PBEsol run on triclinic Ge3STe2 (P1), S-site As (site 2 of 2), 1 in 8 finished: lattice parameter a = 4.208 Å, unit cell dimension b = 7.068 Å, unit cell dimension c = 10.55 Å, average distance from the dopant site to its 3 nearest neighbors = 2.580 Å, ΔV_atom/V_atom = -0.553 %